Simulation summary

Calculations on orthorhombic CaThF6 (space group Cmmm) (element: F, temperature: 800, vacancies: 2) with PET-MAD, by classical dynamics (remark: the mean slope of a curved Arrhenius plot) yield an Arrhenius activation energy of fluorine diffusivity with 2% of fluorine sites unoccupied from MD simulations using a foundation potential of 0.28 eV.